PBE run on BiSbSe3, 2D sheet, -1.2% equibiaxial in-plane strain finished: energy relative to the unstrained structure = 2.579 meV/atom, mean in-plane stress (σ_xx + σ_yy)/2 (negative in compression) = -1.085 N/m
PBE run on Ga3Sc2AlPN5 (P3, No. 143) finished: CBM effective mass = 0.46 mₑ
PBEsol run on Mo7RuN8 (P-3m1, No. 164), -1.5% equibiaxial strain in (0001) finished: a-axis lattice constant = 2.788 Å, lattice parameter c = 22.72 Å, mass density = 9.604 g/cc, average nearest-neighbor distance ⟨d_NN⟩ = 2.125 Å, minimum first-shell distance around Ru = 2.195 Å, largest Ru–ligand distance in the first coordination shell = 2.195 Å
HSE06@PBE run on SnSi5Ge6 (C2), +1% biaxial strain in the (010) plane finished: calculated minimum direct energy gap = 1.054 eV
PBEsol run on ordered WGe0.5Si1.5 (C2/m, No. 12), under uniaxial strain of +0.5% in the [100] direction finished: a-axis lattice constant = 9.186 Å, lattice parameter b = 9.139 Å, lattice parameter c = 4.571 Å, mass density = 10.49 g/cc, average nearest-neighbor distance ⟨d_NN⟩ = 2.616 Å, minimum first-shell distance around W = 2.614 Å
r2SCAN run on Y4IrCuZn2 (R-3m, No. 166) finished: DOS within ~0.2 eV of E_F = 0.485 states/eV per atom
PBEsol run on Li3AuO (Pm-3m, No. 221) finished: Voigt–Reuss–Hill shear modulus = 36.37 GPa, Young's modulus (Voigt–Reuss–Hill average) = 89.90 GPa, c11 = 93.11 GPa, c12 = 38.54 GPa, c44 = 44.09 GPa
PBE run on W2MoGeSi5 (Cm), +1.5% biaxial strain in the (001) plane (remark: doubtful) finished: DOS within ~0.2 eV of E_F = 0.112 states/eV per atom
PBEsol run on L12 Pt3In (Pm-3m, No. 221), -1.6% equibiaxial strain in (111) finished: DOS at E_F = 0.776 states/eV per atom, Fermi velocity averaged over the Fermi surface = 3.926 10⁵ m/s, energy relative to the unstrained structure = 10.35 meV/atom, mean biaxial stress (tension positive) = -6.657 GPa
PBE run on ordered Ge0.7Si0.3 (R3m, No. 160), (10-10) biaxial strain, ε_∥ = +1.6%, ε_⊥ = 0 finished: average nearest-neighbor distance ⟨d_NN⟩ = 2.454 Å, minimum first-shell distance around Si = 2.392 Å, largest Si–ligand distance in the first coordination shell = 2.478 Å
revPBE+D3(BJ) run on SnSi2O6 (C2, No. 5), +2.4% equibiaxial strain in (100) finished: mean atomic volume = 13.8 Å³ per atom
optB88-vdW run on ordered Zr0.5Ti0.5N (R-3m, No. 166), cell parameters taken from ZrMoN2 finished: DOS within ~0.2 eV of E_F = 0.425 states/eV per atom, Fermi velocity averaged over the Fermi surface = 6.155 10⁵ m/s